First-principles data

When HfN$_3$Ti$_2$ [P$\bar{3}$m1] ((11$\bar{2}$0)-plane biaxial strain: +1.6%) is calculated with MACE-MPA-0 (machine-learned potential), the volume is 10.5 Å^3/atom. We ran PBEsol on Be$_2$Cd$_2$Se$_3$Te [P3m1] and found that its volume is 23.7 Å^3/atom. When Cu$_3$PS$_4$ [P2$_1$] is calculated with PBEsol, the N(E) within ~0.4 eV of E$_F$ is 0.464 states/eV per atom and the energy per atom referenced to the Pmn21 atomic arrangement is 122.3 meV atom⁻¹. We ran PBEsol+D3(BJ) on Cl$_2$ILi [R$\bar{3}$m] (remark: without LO-TO splitting) and found that its top zone-centre optical mode is 431 cm^-1.